First-principles data

At the r²SCAN+rVV10 level, triclinic potassium copper osmium bromide (KCu2OsBr8) [P-1] shows a ΔE to next VB (same spin) of 0.13 eV.

At the r²SCAN+U level, cubic rubidium indium molybdenum fluoride (Rb2InMoF6) [Fm-3m] shows a ΔE to next VB (same spin) of 0.27 eV.

At the r²SCAN+U+rVV10 level, RbLiMnBr4 [P21/m] shows a ΔE to next VB (same spin) of 0.32 eV.

At the r²SCAN+rVV10 level, rhombohedral cesium platinum phosphide (Cs4PtP2) [R-3m] shows a ΔE to next VB (same spin) of 0.04 eV.